At the PBE0-D3(BJ)/SMD//B3LYP-D4 level, aqueous Si-O scission with H3PO4 as the etching species (SiF3-OSi(OH)3 cluster for SiO2) (cluster-continuum, 1 added explicit waters, etchant at 1 M, addition–elimination via an adduct) (remark: this method missed its lab check) shows a G_rel of the product complex (25 °C, reference: infinitely separated reactants) of 25.9 kJ/mol. At the LC-ωPBE-D3(BJ)/SMD//B3LYP-D4 level, water-induced B-N bond scission in the B(NH2)2-NHB(NH2)2 model cluster for boron nitride, aqueous phase (associative pathway in pure water, 3 extra explicit H2O) (remark: this method missed its lab check) shows a G_rel of the product complex (25 °C, reference: infinitely separated reactants) of -11.9 kJ/mol. At the LC-ωPBE-D3(BJ)/SMD//B3LYP-D4 level, Si-Si scission by F⁻(aq) (Si model cluster: Si(SiH3)(OH)2-SiH3) (cluster-continuum, 1 added explicit waters, etchant at 1 M, addition–elimination via an adduct) (remark: this method missed its lab check; with so few waters the separated reactants lie too high, so the etchant seems too reactive) shows a G_rel of the product complex (25 °C, reference: infinitely separated reactants) of -98.0 kJ/mol. According to ωB97M-V/SMD//B3LYP-D4, SiH2(OH)-GeH3 + NH4⁺/F⁻ (aqueous Si–Ge cleavage, SiGe cluster model) (3 additional explicit water molecules, 1 M preassociated etchant, associative pathway) (remark: this method missed its lab check) has a G_rel of the product complex (25 °C, reference: infinitely separated reactants) of -64.8 kJ/mol. At the r²SCAN-D4/SMD//B3LYP-D4 level, the aqueous cleavage of the Ge-Ge bond of Ge(OH)2-Ge on an edge of a ten-atom cage cut from germanium and capped with H, as on a (100) face (a cluster model of germanium) by F⁻ (associative attack at 1 molar etchant, with 3 more water molecules included explicitly) (remark: this method missed its lab check) shows a G_rel of the product complex (25 °C, reference: infinitely separated reactants) of 51.0 kJ/mol.